Computed values

Ti3GeO4 (space group Imm2, No. 44) / GGA-PBEsol / mass density 5.490 g/cm³ / average distance from each atom to its closest neighbor 2.081 Å / unit-cell edge length a 2.763 Å / b-axis length 12.09 Å / unit cell dimension c 5.074 Å / ⟨d_NN⟩ (Ge site, 4-fold coordination) 2.359 Å
TaNb2C3 (space group Immm) / r²SCAN / mass density 9.938 g/cm³ / average distance from each atom to its closest neighbor 2.230 Å / unit-cell edge length a 3.166 Å / b-axis length 4.476 Å / unit cell dimension c 9.501 Å / ⟨d_NN⟩ (C site, 6-fold coordination) 2.239 Å
GeZrO4 (space group Pmn21, No. 31) / r²SCAN / mass density 5.677 g/cm³ / average distance from each atom to its closest neighbor 1.941 Å / unit-cell edge length a 3.096 Å / b-axis length 9.329 Å / unit cell dimension c 4.615 Å / ⟨d_NN⟩ (Ge site, 6-fold coordination) 1.935 Å
B2NP (space group R-3m, No. 166) / GGA-PBEsol / mass density 3.632 g/cm³ / average distance from each atom to its closest neighbor 1.914 Å / unit-cell edge length a 2.679 Å / unit cell dimension c 14.70 Å / ⟨d_NN⟩ (B site, 6-fold coordination) 1.980 Å
Na6SiO (space group P-6m2) / GGA-PBE / mass density 1.659 g/cm³ / average distance from each atom to its closest neighbor 2.704 Å / unit-cell edge length a 5.006 Å / unit cell dimension c 8.395 Å / ⟨d_NN⟩ (Si site, 5-fold coordination) 2.847 Å
YScN2 (space group I41/amd, No. 141) / GGA-PBEsol / mass density 5.254 g/cm³ / average distance from each atom to its closest neighbor 2.273 Å / unit-cell edge length a 4.691 Å / unit cell dimension c 9.300 Å / ⟨d_NN⟩ (Y site, 6-fold coordination) 2.365 Å
AlScO3 (space group C2/m, No. 12) / GGA-PBE / mass density 3.452 g/cm³ / average distance from each atom to its closest neighbor 1.841 Å / unit-cell edge length a 12.75 Å / b-axis length 3.139 Å / unit cell dimension c 5.892 Å / ∠(a, c) of the conventional cell 101.8 deg; vs observed: AlScO3 (perovskite, Pnma): density = 4.28 g/cm³
WHf3O8 (space group P-4m2, No. 115) / r²SCAN / mass density 10.98 g/cm³ / average distance from each atom to its closest neighbor 2.056 Å / unit-cell edge length a 3.556 Å / unit cell dimension c 10.13 Å / ⟨d_NN⟩ (W site, 4-fold coordination) 2.036 Å